[r2SCAN] CaSiSeO6 (space group P312): density = 4.062 g/cm³, mean distance to the nearest neighbour = 1.852 Å, lattice constant a = 4.741 Å, lattice constant c = 5.105 Å, mean distance from the Si site to its 6 nearest neighbours = 1.785 Å
[HSE06+D3] Bi2OS2 (space group P4/nmm), -2.25% biaxial strain in the (001) plane: volume = 21.0 Å³/atom
[r2SCAN] CsVAs2O7 (space group C2) (remark: doubtful): hole mass (harmonic mean over directions) = 4.641 m_e
[r2SCAN] MgCaLi2Cl6 (space group R3): shear modulus (Hill average) = 17.08 GPa, Young's modulus (Hill average) = 43.96 GPa, elastic constant C11 = 56.25 GPa, elastic constant C12 = 23.20 GPa, elastic constant C13 = 22.96 GPa
[HSE06] AlGa3P2As2 (space group Fmm2), under biaxial strain of +0.5% in the (100) plane: longest distance from P to its first shell of neighbours = 2.393 Å, strain normal to the (100) plane = -0.264 %
[r2SCAN] Ta2Sn2O7 (space group C2/m): calculated band gap = 2.06 eV
[PBEsol] ZrK3NaSe2S2 (space group Cmm2): formation energy = -1.18 eV/atom
[LDA] C4H5N3O2 (space group P1), under uniaxial strain of +2% in the [010] direction (remark: doubtful): electron effective mass = 2.96 m_e
[MN12-SX] Bi2SrSe6 (space group P-31m): calculated band gap = 0.00 eV
[PBEsol] FeRhCo2 (space group P4/mmm): elastic constant C12 = 151.6 GPa, elastic constant C13 = 132.9 GPa, elastic constant C33 = 253.1 GPa, elastic constant C44 = 143.7 GPa, largest spin moment on one atom = 2.518 μB, Poisson's ratio (Hill average) = 0.259
[HLE17] VPtSe2Te2 (space group P-3m1): density of states within about 0.2 eV of the Fermi level = 0.565 states/eV per atom, spin polarisation near the Fermi level = 62.91 %, largest spin moment on one atom = 2.249 μB
[rev-vdW-DF2] Bi2OTe2 (space group P4/nmm), pressurized to 2 GPa: volume = 27.4 Å³/atom